Calculated properties

RPBE on rescaled r2SCAN geometries gives cleavage through a sheet of Re on Mo sites in the (001) plane of molybdenum disilicide [I4/mmm, tetragonal] (C11b-type structure, Re coverage 2.44 nm⁻² (1 per 4 in-plane primitive cells), neutral supercell, cut across a 1.33 Å interplanar gap, both faces Si-terminated) (remark: not checked against measurements) a change in rigid work of separation per Re atom relative to the pure crystal of -0.18 eV, a peak cohesive stress in unrelaxed cleavage, approximated by the stress at r2SCAN's peak-stress opening of 32.4 GPa and an estimated change in peak cohesive stress (σ$_{max}$ − σ$_{max}$,pure)/σ$_{max}$,pure at the r2SCAN peak-traction opening of 0.7 %.